DFT results

r2SCAN+D3(BJ) predicts that C16H10HgN4O2 [P-1] has a formation energy from the elements of -0.10 eV per atom. r2SCAN+D3(BJ) predicts that Bi3SbSeTe5 [R3m] (at 1 GPa) has a mean atomic volume of 32.3 Å^3/atom. evGW@r2SCAN gives LiAs3O8 [C2/m] (+1.5% biaxial strain in the (001) plane) a computed band gap of 4.67 eV. LDA predicts that Sn3S2Se2Te2 [P3m1] (P3m1 order with 33% unlike pairs) has a density of electronic states g(E) within roughly 0.4 eV on either side of the Fermi level of 0.283 states/eV per atom. N12 gives CoNi3 [P-6m2] a mean atomic volume of 10.4 Å^3/atom. r2SCAN+rVV10 gives MnSe2 (manganese diselenide) [P-3m1] (spins parallel) a total magnetic moment per atom of 1.02 Bohr magnetons per atom. Experimentally, MnSe2 (P-3m1) has a saturation moment per atom of 1.3 μB (monolayer, film, approximate, MBE-grown on GaSe-seeded GaAs). SevenNet-0 (machine-learned potential) gives LiY2OsO6 [P21/c] a bulk modulus B of 104 GPa. mBJ predicts that ordered Cd0.5Zn0.5Te [Pna2_1] (-3.6% uniaxial strain along [001]) has an electron effective mass m* of 0.26 mₑ. r2SCAN+D3(BJ) gives Sc2TiN3 [Cmcm] a formation energy from the elements of -2.18 eV per atom. LDA gives HgInTeI [P3m1] (-0.8% biaxial strain in the (0001) plane) a harmonic mean of the directional hole effective masses of 0.252 mₑ, a strain energy Es of 0.649 meV atom⁻¹ and a mean in-plane stress (negative in compression) of -0.363 GPa. r2SCAN gives Ta7Cu6 [R-3m] a density of electronic states g(E) within roughly 0.4 eV on either side of the Fermi level of 0.723 states/eV per atom. HSE06 gives a sheet of In2Si2P3Br3 (on the lattice of Al2Si2P3Br3) (remark: doubtful) an ionisation energy of 5.94 eV. SCAN0 predicts that chalcopyrite copper gallium sulfide has a computed min. direct gap of 3.075 eV. As measured, CuGaS2 (I-42d) has a band gap of 2.43 eV (chalcopyrite, direct). r2SCAN gives cherepanovite (rhodium monoarsenide) (-1.6% uniaxial strain along [001]) a density of electronic states g(E) within roughly 0.2 eV on either side of the Fermi level of 0.433 states/eV per atom, a strain energy Es of 1.993 meV atom⁻¹ and a σ (uniaxial, tension positive) of -2.497 GPa. r2SCAN predicts that Ir4AgCu [Amm2] has a density of electronic states g(E) within roughly 0.2 eV on either side of the Fermi level of 1.121 states/eV per atom, a G_Hill of 91.45 GPa, a modulus of elasticity (Hill average) of 245.2 GPa, a Poisson's ratio (Voigt–Reuss–Hill average) of 0.341, a polycrystalline longitudinal sound velocity of 4.561 km s⁻¹ and a transverse elastic wave velocity in the polycrystal of 2.241 km s⁻¹. SevenNet-0 (machine-learned potential) gives FePt2Ag [P4/mmm] a bulk modulus B of 146 GPa.